Computed values

According to GGA-PBEsol, ClNaO2 (C2/c, no. 15) (+0.5% uniaxial deformation along [001]) (remark: without LO-TO splitting) has a highest Γ-point phonon frequency of 835 cm^-1.
At the r²SCAN level, AlLaSSe (Pm, no. 6) (biaxially strained by -1.6% in the (001) plane) shows a strain-induced change in total energy of 4.755 meV/atom and an average in-plane stress (tensile positive) of -2.031 GPa.
At the DFT-LDA level, Cu4MgTl (F-43m, no. 216) shows a D(E) averaged from about 0.2 eV below to about 0.2 eV above E_F of 0.442 states/eV per atom.
According to r²SCAN, AgEuFTe (P4/nmm, no. 129) (remark: without LO-TO splitting) has a highest Γ-point phonon frequency of 257 cm^-1.
According to TPSS, AsPdY (P63mc, no. 186) has a V/N of 20 Å^3/atom.
At the r²SCAN level, AcSeCl (F-43m) shows a one-third of the trace of the high-frequency dielectric tensor of 4.553, a mean long-wavelength refractive index of 2.134 and a birefringence (n_e − n_o) of 0.000.
At the r2SCAN+D3(BJ) level, VPtS2Se2 (P3m1) shows a V/N of 20 Å^3/atom.
According to HSE12, Nb3Pd (Cmmm) has a D(E) averaged from about 0.4 eV below to about 0.4 eV above E_F of 0.622 states/eV per atom.
According to HSE, Al3P2Sb (P3m1, no. 156) (-2.4% uniaxial deformation along [11-20]) has a calculated E_g (direct) of 1.315 eV.
At the SG4 level, I6PoRb2 (I4/m, no. 87) shows a V/N of 44 Å^3/atom.
According to PET-MAD-S 1.6 (machine-learned potential), ScSb2S4Br (C2/m) (remark: without LO-TO splitting) has a highest Γ-point phonon frequency of 302 cm^-1.
According to HSE, B3Nb (R-3m, no. 166) (in the unit cell of MoB3) has a wavenumber of the lowest-lying optical phonon at the Brillouin zone centre (negative if imaginary) of 239.8 cm^-1.
At the GGA-PBEsol level, SiSrY (P4/nmm, no. 129) (in the unit cell of SrYGa) shows a nearest-neighbor distance averaged over all atoms of 3.031 Å and a mean distance between the silicon site and the 5 closest atoms of 2.993 Å.
According to HSE, ZrTiLiIn (P4mm) has a calculated E_gap of 0.0 eV.
According to rVV10, AgNCO (Cmcm) (+2% biaxial strain in the (100) plane, other dimensions held) has a wavenumber of the lowest-lying optical phonon at the Brillouin zone centre (negative if imaginary) of 30.91 cm^-1.
At the GGA-PBEsol level, InGaAl4P6 (P3m1) (-3% biaxial strain in the (0001) plane) shows a wavenumber of the lowest-lying optical phonon at the Brillouin zone centre (negative if imaginary) of 42.54 cm^-1, a one-third of the trace of the high-frequency dielectric tensor of 9.031, a mean long-wavelength refractive index of 3.005 and a birefringence (n_e − n_o) of 0.078.
According to PET-OMat-S (machine-learned potential), MgRu2V (P4/mmm, no. 123) has a Voigt–Reuss–Hill shear modulus of 80.53 GPa, an E_VRH of 206.1 GPa, a single-crystal elastic constant C11 of 312.1 GPa, a single-crystal elastic constant C12 of 110.1 GPa, a single-crystal elastic constant C13 of 98.23 GPa and a single-crystal elastic constant C33 of 201.7 GPa.
According to r²SCAN, CdCu2S4Ti (I-42m, no. 121) (-1.5% uniaxial deformation along [100]) (remark: doubtful) has an ε(0) of 13.
At the HISS level, PbSnTe2 (R3m) (-1.2% uniaxial strain along [1-100]) shows a V/N of 35 Å^3/atom.
According to MACE-MPA-0+D3(BJ) (machine-learned potential), Be2CuGaSe4 (I-42m, no. 121) has a ΔH_f of -0.6 eV per atom.
At the GGA-PBEsol level, Al3O6Y (R3, no. 146) shows a wavenumber of the lowest-lying optical phonon at the Brillouin zone centre (negative if imaginary) of 161.8 cm^-1, a one-third of the trace of the high-frequency dielectric tensor of 3.765, a mean long-wavelength refractive index of 1.940 and a birefringence (n_e − n_o) of -0.041.
According to PET-OMAD-S (machine-learned potential), Al2InNP2 (P3m1, no. 156) (remark: without LO-TO splitting) has a highest Γ-point phonon frequency of 675 cm^-1.
At the PET-MAD-S 1.6 (machine-learned potential) level, ordered AlP0.5As0.5 (P-4m2, no. 115) shows a V/N of 22 Å^3/atom.
According to HSE, AsGa2In2P2Sb (Pm, no. 6) (under an applied pressure of 0.5 GPa) has a lattice constant a of 6.800 Å, a cell parameter along the b axis of 4.160 Å, a lattice parameter c of 7.200 Å, a volumetric mass density of 5.118 g/cm^3, a nearest-neighbor distance averaged over all atoms of 2.460 Å and a smallest first-neighbour distance of gallium of 2.349 Å.
According to GGA-PBEsol, Al2As5B2In (R3m, no. 160) has a V/N of 20 Å^3/atom.
At the r2SCANh level, Ca5VO6 (C2/m) (-1% uniaxial strain along [010]) (remark: not the ground state) shows a total magnetic moment per atom of 0.2 μ_B/atom.
According to PBEsol+DMFT, Al9Co2Sr (P6/mmm, no. 191) has a max. long-lived d moment (PM state) of 0.037 Bohr magnetons, a maximum instantaneous local moment of a d shell of 1.285 Bohr magnetons and a quasiparticle mass enhancement factor m*/m_b of 1.062.
At the r²SCAN level, AlAs3GaIn2Sb (P1, no. 1) shows a hole effective mass (harmonic mean over directions) of 0.104 m_0, a maximum zone-centre phonon frequency ω_max of the modelled cell of 342.7 cm^-1 and an alloy formation enthalpy from the I-4 parent compounds In2GaAlAs4 and In2GaAlSb4 of 16.73 meV/atom.
According to r²SCAN, CdNi6Ta (P4/mmm, no. 123) has a D(E) averaged from about 0.2 eV below to about 0.2 eV above E_F of 0.844 states/eV per atom.
According to r²SCAN, AgC2K (P4/mmm, no. 123) has an ε(0) of 5.
At the PET-OMAD-S+D3(BJ) (machine-learned potential) level, chalcopyrite silver gallium ditelluride (shear strain of +2.4% between the [100] and [001] directions) shows a wavenumber of the lowest-lying optical phonon at the Brillouin zone centre (negative if imaginary) of 26.43 cm^-1.
According to GGA-PBEsol, KYSSe (R3m) (remark: without LO-TO splitting) has a highest Γ-point phonon frequency of 255 cm^-1.